Computed values

Crystal; Functional; Band offset VBM(film) − VBM(substrate) [eV]; Band offset CBM(film) − CBM(substrate) [eV]
P-42_1m BaTe3(100) deposited on R-3m Bi2Te3(0001); r²SCAN+rVV10 with HSE06 band edges; -0.25; 1.04
P42/mbc PdSe(100) on Pbca ZnAs(001); r²SCAN+rVV10 with HSE06 band edges; -0.64; -0.66